Computed values

compound & space group & case & theory & remark & result \\
\hline
beta-Si3N4 & - & chromium atom occupying a silicon lattice site (Cr_Si), charge -1, spin 3/2, about Cs symmetry, nucleus: N with 2 Si at 1.70 Å and 1 Cr at 1.89 Å, 1.89 Å from the atom with the most spin & DFT-HSE06 & - & p-projected spin magnetization within the atom's PAW sphere -0.010 electrons \\
m-HfO2 & - & iron atom occupying a hafnium lattice site (Fe_Hf), charge -2, spin 2, about C1 symmetry, nucleus: O with 3 Hf at 2.09 to 2.15 Å, 2.45 Å from the atom with the most spin & DFT-HSE06 & - & p-projected spin magnetization within the atom's PAW sphere 0.016 electrons \\
alpha-Al2O3 & - & carbon atom occupying an aluminum lattice site (C_Al), charge +2, spin 1/2, about C1 symmetry, nucleus: O with 3 Al at 1.86 to 2.02 Å, with the most spin & DFT-HSE06 & - & p-projected spin magnetization within the atom's PAW sphere 0.627 electrons \\
tetragonal SrTiO3 & I4/mcm & Mg on Ti's site, charge -1, spin 1/2, about C1 symmetry, nucleus: Ti with 6 O at 1.87 to 2.08 Å, 1.95 Å from the atom with the most spin & DFT-HSE06 & this charge is never the stable one; some of the distortion may be the host's own & p-projected spin magnetization within the atom's PAW sphere -0.004 electrons; d-projected spin magnetization within the atom's PAW sphere -0.038 electrons \\
InGaZnO4 & #10 & aluminum atom occupying a gallium lattice site adjacent to an interstitial fluorine atom (Al_Ga–F_i), Ga and Zn ordered in rows, charge +2, spin 3/2, about C1 symmetry, nucleus: O with 1 Ga at 1.85 Å and 1 Al at 1.96 Å, with the most spin & DFT-HSE06 & - & p-projected spin magnetization within the atom's PAW sphere 0.608 electrons \\
sinoite (Si2N2O) & - & copper atom occupying a silicon lattice site (Cu_Si), charge -1, spin 1, about C1 symmetry, nucleus: N with 2 Si at 1.67 Å and 1 Cu at 1.87 Å, 1.87 Å from the atom with the most spin & DFT-HSE06 & - & p-projected spin magnetization within the atom's PAW sphere 0.128 electrons \\
β-Ga2O3 & C2/m & N on O's site, charge 0, spin 1/2, on the O site with 3 Ga at a mean 1.87 Å, about Cs symmetry, nucleus: O with 3 Ga at 1.85 to 1.96 Å, 2.68 Å from the atom with the most spin & DFT-HSE06 & - & p-projected spin magnetization within the atom's PAW sphere 0.043 electrons \\
diamond (C) & - & substitutional nitrogen dopant adjacent to an interstitial hydrogen atom (N_C–H_i), charge +1, spin 1/2, about C3v symmetry, nucleus: N with 1 H at 1.07 Å and 3 C at 1.49 Å, part of the defect, 2.27 Å from the atom with the most spin & DFT-HSE06 & - & p-projected spin magnetization within the atom's PAW sphere 0.192 electrons \\